1. Pd2CoFe3 [C2/m]: DFT-r2SCAN (remark: without LO-TO splitting) highest zone-center phonon 257 cm-1
2. SnZrHfSe6 [P3m1]: MACE-MPA-0 (machine-learned potential) (remark: doubtful: it relaxed to a cell whose proportions differ from the given one's by over 8%) bulk modulus 51 GPa
3. Cd8SeTe7 [Pmm2]: HISS volume 33.9 Å³/atom
4. Zn4K2Cs2Sb3P [Cm], +2.4% axial strain along [001] at fixed cross-section: SevenNet-0+D3(BJ) (machine-learned potential) energy relative to the unstrained cell 3.130 meV/atom, uniaxial stress, positive in tension 1.319 GPa